DFT results

1. clean AlN(10$\bar{1}$0) slab, O atom (in C5H7O2; bonded to C, and to Al of the surface; O-C 1.41 Å, O-surface Al 1.76 Å) of reacted acetylacetone (enol) (split into C5H7O2 (on Al and N) and H (on N)), coverage 1.08 per nm²: r2SCAN+rVV10 (remark: other products may be lower) vertical distance above the highest heavy atom of the adsorbate-free surface 1.5 Å
2. gaseous Rh(SiH2Cl)(acac)Cl(CO), acac: acetylacetonate: ωB97X-D3(BJ) electric dipole moment 4.32 D
3. amorphous indium gallium zinc oxide with an atomic ratio of In:Ga:Zn = 3:1:1, Zn atom (bonded to 5 O at 1.97 to 2.13 Å), defect-free, quenched sample 2: LAK on r2SCAN geometries (remark: such values missed their lab check; a learned potential made the glass) ⁶⁷Zn NQCC (C_Q) 22.6 MHz
4. Ru(CH$_{2}$CHCH$_{2}$)$_{2}$/Ru(0001) adsorption system: rev-vdW-DF2 (remark: this method missed its lab check) formation energy referenced to solid Ru and gas-phase CH$_{4}$ and H$_{2}$ 4.78 eV
5. near-interfacial V_O in an amorphous HfO$_{2}$/InGaZnO$_{4}$ bilayer, both layers amorphous, 0.5 Å into the amorphous InGaZnO4 from interface 2, total charge 0, reaction: the O vacancy + H2 → 2 H on its cations: r2SCAN (remark: one path at one site in one model; the H2 is bound to the site; the start is hardly a minimum; the reactants have a lower arrangement; only H's modes are counted, with one too many at the saddle; not checked against measurements) ZPE(TS) − ZPE(initial state), H isotope -0.052 eV, zero-point vibrational energy (ZPVE) correction to the forward barrier height, deuterium case -0.037 eV, ΔE$_{ZPE}$,rev (H) -0.003 eV, ZPE(transition state) − ZPE(final state) for deuterium -0.002 eV, zero-point vibrational energy (ZPVE) correction to the energy of reaction, with H -0.049 eV, ZPE correction to the reaction energy (D) -0.035 eV
6. interstitial H near the interface of Si3N4 on Si(001), 0.3 Å into the Si from interface 2, bonded to 1 N at charge +1, bonded to 1 N at charge -1: r2SCAN (remark: one site in one model; the H stays a proton, with its electrons on the stack's own atoms; the same calculation in HSE06 missed its lab check) E(+1/0) − E$_{V}$, with E$_{V}$ of Si 0.55 eV
7. gaseous (CF3CO)2O, name: trifluoroacetic anhydride: binary-encounter-Bethe (BEB) theory on Hartree-Fock orbitals with an ωB97M-V threshold (remark: not checked against measurements) total electron-impact ionization cross section at 12 eV 0.00224 Å², total electron-impact ionization cross section at 15 eV 0.159 Å², total electron-impact ionization cross section at 20 eV 1.00 Å², total electron-impact ionization cross section at 30 eV 4.80 Å², total electron-impact ionization cross section at 50 eV 9.91 Å², total electron-impact ionization cross section at 70 eV 12.3 Å²
8. p(2×2)-reconstructed Si(100) slab (initially adsorbate-free, tilted dimers) with HF added at an areal density of 1.7 nm⁻², recoil ejection of F from the surface, kick along the outward normal to the F atom, which has 1 F-Si bond to the surface and is outermost, 1.18 nm² cell at 0 K: r2SCAN (remark: Bader's method divides the host's own bonds unreliably) average Bader charge on the bonded Si neighbours prior to recoil 0.82 e
9. cubic copper (space group Fm$\bar{3}$m), under a constant hydrostatic tension of 2 GPa, in tension along [111], other stresses relaxed, stress and strain counted from the hydrostatic state: RPBE (remark: past the first instability in r2SCAN) σ$_{true}$ at 12.5% tensile strain 14.2 GPa, σ$_{true}$ at 15% tensile strain 15.5 GPa, σ$_{true}$ at 17.5% tensile strain 16.3 GPa, σ$_{true}$ at 20% tensile strain 16.7 GPa, σ$_{true}$ at 22.5% tensile strain 16.8 GPa, σ$_{true}$ at 25% tensile strain 16.5 GPa
10. GaN (P63mc) with Cd on 1.39% of the Ga sites (6.1×10²⁰ cm⁻³), periodic array of neutral dopants, at the undoped r2SCAN lattice, no spin-orbit coupling: LAK on r2SCAN geometries (remark: not checked against measurements; its carriers are neither clearly free nor bound; the valence band edge is ill-defined) calculated VBM-referenced mean energy of the in-gap impurity band (IB) for minority spin 0.07 eV, calculated bottom of the in-gap minority-spin impurity band, measured from the valence band maximum 0.01 eV, calculated upper limit of the minority-spin band of impurity gap states above the valence-band maximum (VBM) 0.15 eV, minority-spin in-gap impurity band filling 41 %, Cd character of the minority-spin in-gap impurity band 8 %, fraction of the minority-spin in-gap impurity band localized on the nearest neighbors of Cd 32 %
11. isolated neutral Ne–Ru diatomic system, lowest electronic state found, head-on collision, by centre-of-mass energy: scalar-relativistic PBE0 (remark: not checked against measurements) closest-approach distance at 1000 eV 0.4788 Å, closest-approach distance at 3000 eV 0.3132 Å
12. Si vacancy near the SiO$_{2}$/Si$_{0.75}$Ge$_{0.25}$(001) interface (Si$_{0.75}$Ge$_{0.25}$ strained to Si), 3.3 Å into the Si0.75Ge0.25 from interface 2, at a site bonded to 1 Ge + 3 Si, Fermi level at the VBM of Si0.75Ge0.25, against Si: HSE06 (remark: one site in one model; the defect moves or rebonds away from this site; a lower state of another sort isn't counted; not converged with the cell's size; not checked against measurements) defect formation energy E$_{f}$ for q = +2 3.37 eV
13. cubic hafnium nitride (space group Fm$\bar{3}$m), hydrogen trapped by the nitrogen vacancy, H next to 6 Hf: r2SCAN q$_{Bader}$(H) -0.95 e, H Bader volume 6.5 Å³
14. free-standing (110) slab of polar orthorhombic (Pca21) ZrO$_{2}$ with 8 cation layers, polar axis c, with 3 × (O replaced by 2 F) on each face per 37 Å² cell: r2SCAN on r2SCAN+rVV10 geometries (remark: not checked against measurements) relative energy of the parent bulk polymorph, referenced to bulk monoclinic P21/c 50.0 meV per cation
15. t-HfO$_{2}$:Mg (P42/nmc) with 3.12% Mg on the cation sublattice and 1.56% charge-compensating V_O on the O sublattice, clamped to the polar phase's (111) plane at -2% biaxial strain, in its own lowest orientation, one quasi-random Hf31MgO63 cell: PBEsol (remark: not checked against measurements; the tetragonal cell is distorted, and is tetragonal only on average) ε$_{∞}$ (mean) 5.06
16. rhombohedral indium gallium zinc oxide (space group R3m), point defect Mg$_{\mathrm{Zn}}$, ordered model, neutral, 1e20 defects/cm³: r2SCAN + T-matrix and Boltzmann transport (remark: this method missed its lab check; the real, disordered material conducts heat much less well) mean phonon-defect scattering rate at 0.5 THz (mass perturbation only) 0.0020 ns⁻¹, mean phonon-defect scattering rate at 1 THz (mass perturbation only) 0.032 ns⁻¹, mean phonon-defect scattering rate at 1.5 THz (mass perturbation only) 0.17 ns⁻¹, mean phonon-defect scattering rate at 2 THz (mass perturbation only) 0.61 ns⁻¹, mean phonon-defect scattering rate at 3 THz (mass perturbation only) 7.1 ns⁻¹, mean phonon-defect scattering rate at 4 THz (mass perturbation only) 19 ns⁻¹